compound  space group  theory  remark  result
MgHg₂Se₃  Immm  PET-OMAD-S (machine-learned potential)  without LO-TO splitting  highest optical phonon frequency at Γ 192 1/cm
Cd₄SSe₂Te  P3m1  DFT (PBE)  -  formation energy per atom -0.56 eV atom⁻¹